Calculated properties

Compound; Space group; System; Theory; Remark; Result
monoclinic C1 Ge3 Si2 Sn1 Zr1; Cm, #8; -; PBEsol; -; volume per atom 20 A^3/atom
tetragonal Al4 Cu1 Ru3; P4/mmm, #123; -; HSE06; doubtful: it includes the strain energy of another functional's geometry; formation enthalpy -0.8 eV per atom
BaAuSb; I41md; -; r²SCAN+SOC; -; density of electronic states g(E) within roughly 0.4 eV on either side of the Fermi level 0.209 states/eV per atom
Sn3GeO8; P-4m2; -; DD-r²SCANH; -; computed smallest valence-to-conduction band gap at the same k-point 4.749 eV
tetragonal H1 Li1 Pt1; P4/mmm, #123; -; PBEsol; -; "C33 110.1 GPa; C44 32.39 GPa; directionally averaged bare plasma frequency 6.359 eV; Drude plasma frequency for light polarized in the basal plane 6.778 eV; bare c-axis plasma frequency ωp,c 5.425 eV; directionally averaged resistivity–mean free path product 13.12 10⁻¹⁶ Ω m²"
tetragonal Be1 Cl4 Li2; I-42m, #121; -; PET-OMAD-S (machine-learned potential); -; volume per atom 21 A^3/atom
tetragonal Ga2 Gd1 Ir2; I4/mmm, #139; -1% strain applied along the [001] axis; HSE06; -; volume per atom 18 A^3/atom
orthorhombic Co1 Hf1 Zn1; Cmcm, #63; -; HSE06; -; formation enthalpy -0.2 eV per atom
AlSc2In; Pmmm; on the lattice of MgSc2In; r2SCAN; -; "density of electronic states g(E) within roughly 0.2 eV on either side of the Fermi level 0.816 states/eV per atom; mean carrier speed at the Fermi energy 2.946 10⁵ m/s; directionally averaged bare plasma frequency 3.588 eV; directionally averaged resistivity–mean free path product 16.62 10⁻¹⁶ Ω m²"
Zr3S3SeTe2; Cm; -; HSE06+D3(BJ); doubtful: it includes the strain energy of another functional's geometry; formation enthalpy -1.4 eV per atom
cubic Ag1 In2 Li1; Fm-3m, #225; -; HSE06; -; computed energy band gap 0.0 eV
monoclinic ordered GaAs0.8Sb0.2; Cm, #8; -; MACE-MPA-0 (machine-learned potential); -; bulk modulus K 57 GPa
trigonal Cs1 F6 Ge1 Li1; P312, #149; (0001) biaxial strain, ε = -1.5%; HISS; -; "computed smallest valence-to-conduction band gap at the same k-point 9.712 eV; E_strain 1.309 meV/atom; average in-plane normal stress (+ tensile, − compressive) -0.848 GPa"
hexagonal ordered Zr0.5Ti0.5B2; P6/mmm, #191; m/n superlattice, m = 2, n = 2; HISS; -; computed energy band gap 0.0 eV
tetragonal Ga1 Mo1 Nb1 Sc1; P4mm, #99; (110) biaxial strain, ε = +1%; HISS; without LO-TO splitting; top zone-centre optical mode 286 cm-1
tetragonal Cd1 Li1 P1 Se4; I-4, #82; -; PBEsol; -; "direction-averaged hole mass mh (harmonic mean) 0.735 m_0; modulus of rigidity (Hill average) 8.05 GPa; Young's modulus (Voigt–Reuss–Hill average) 21.56 GPa; C11 32.19 GPa; C12 13.83 GPa"